First-principles data

When the reaction Hf(NMe2)4 → C8H23HfN4* + H* (by C-H scission; Hf(NMe2)4 = tetrakis(dimethylamido)hafnium) at a full inhibitor layer of chlorotrimethylsilane (bound by SiMe3Cl → SiC3H9* + Cl*; 2.0 per nm²) on bare (110) face of tungsten (10 Pa gas pressure, 1.48 nm² cell) is calculated with transition-state theory on r2SCAN+rVV10 (remark: not checked against measurements; a product has no bond to the surface, and might desorb; the inhibitors move aside, over an unknown barrier; with estimated vibrations), the log10 of the reverse rate constant in s⁻¹ (250 °C) is 9.6.

We ran transition-state theory on r2SCAN+rVV10 on the reaction Si-H* + HfI4 → Si-I* + HfHI3 on H-terminated Si(100)-(2×1), one H per surface dimer atom (10 Pa gas pressure, 1.18 nm² cell) (remark: not checked against measurements) and found that its Arrhenius activation energy of desorption of the gaseous product (250 °C) is 0.77 eV, its log10 of the prefactor of desorption of the gaseous product in s⁻¹ (250 °C) is 18.2 and its log10 of the rate constant of desorption of the gaseous product in s⁻¹ (250 °C) is 10.8.

When the second transition state in the aqueous cleavage of the Al-O bond of AlF2(H2O)-OAl(OH)2(H2O) (a cluster model of Al2O3) by HF with H3O⁺ (3 further explicit waters, etchant at 1 mol/L, its parts already together, a path on which the metal first binds the new group; at this point: Al-O breaks) is calculated with B3LYP-D4/C-PCM, the Al-O distance (bond to the leaving group) is 2.761 Å and the magnitude of the imaginary frequency is 89 cm-1.

When hafnium on the gallium site (Hf<sub>Ga</sub>) in hexagonal GaN (defects of charge +1 at 1×10²⁰ cm⁻³, no scattering by free electrons or holes, mean over crystal directions) is calculated with r2SCAN + T-matrix and Boltzmann transport (remark: this method missed its lab check on dopants that give free carriers), the lattice thermal conductivity at 300 K (with only the defect's mass change) is 117 W/(m K).

We ran PBEsol ΔSCF on r2SCAN+rVV10 geometries on an F atom (bonded to Si of the surface; one of 3 alike) of reacted NF3 (split into N (on Ni and Si) and 3 × F (on Si)) on bare NiSi(010), in the setting Pnma, whose b is the shortest axis (coverage 0.89 per nm²) (remark: its lab check passed, but had no case like this; the thin slab distorts; the surface is metastable, as it has a lower form; other products may be lower) and found that its core-level F 1s binding energy (from the Fermi level, calibrated to one measured line) is 685.01 eV.

When an In atom (bonded to 4 O and 1 H; to 5 O without the defect; 1.93 Å from the defect) at an O vacancy holding one H (charge -1; as H on metal; the missing O was bonded to 2 In and 1 Ga; nearest metals In at 2.0 Å, In at 2.0 Å, In at 3.4 Å, In at 3.4 Å and In at 3.5 Å) in amorphous In-Ga-O with In:Ga = 3:1 is calculated with LAK on r2SCAN geometries (remark: such values missed their lab check, which had only other elements; a learned potential made the glass; metals trap two of the electrons, and in HSE06 such forms are almost never as stable as charge +1), the quadrupole coupling C_Q of ¹¹⁵In is -108 MHz.

When the gas-phase ion-pair formation e⁻ + SiMe2(OtBu) → SiMe(OtBu)⁺ + CH3⁻ + e⁻ is calculated with ωB97M-V//ωB97X-D3(BJ) (remark: not checked against measurements), the thermochemical threshold energy at 0 K is 9.64 eV.

When a Si dangling bond (backed by two Ge and one O) with added NH2 near the interface of HfO2/SiO2 on Si0.75Ge0.25(001) strained to Si (lower Si<sub>0.75</sub>Ge<sub>0.25</sub> (001) face against SiO<sub>2</sub>, interface 4, 0.4 Å into Si<sub>0.75</sub>Ge<sub>0.25</sub>) is calculated with HSE06 (remark: one site in one model), the net spin moment (charge state 0) is 0.00 μB.

When gaseous Ta(OEt) (name: ethoxotantalum) is calculated with PBE0-D3(BJ)//ωB97X-D3(BJ) (remark: the singlet is spin-contaminated, so the true gap is probably about twice this), the electronic energy of the singlet relative to the triplet is 0.32 eV.

When adsorbed atomic S on adsorbate-free (111) surface of CoSi<sub>2</sub> with Si/Co/Si as its top three atomic layers (surface coverage 0.91 nm⁻²) is calculated with r2SCAN on r2SCAN+rVV10 geometries (remark: a bond of the surface opens), the work function with the adsorbate is 5.22 eV.

We ran ωB97M-V//ωB97X-D3(BJ) on gaseous Zr(iPr)Cl3 (name: trichloro(isopropyl)zirconium) and found that its change in the cation's energy on relaxing from the neutral's geometry is -0.77 eV and its change in the anion's energy on relaxing from the neutral's geometry is -0.54 eV.

We ran r²SCAN on an arsenic–vacancy defect pair (As<sub>Si</sub>–V<sub>C</sub>) in 4H-SiC (on the hexagonal C and hexagonal Si sites, net moment 1 μB at charge +2 and 0 μB at charge +1) (remark: such barriers missed their lab check, and real ones can be far lower) and found that its Marcus capture barrier (electron capture at charge +2) is 1.68 eV, its classical capture barrier from the configuration-coordinate curves (hole capture at charge +1) is 0.01 eV and its Marcus capture barrier (hole capture at charge +1) is 0.01 eV.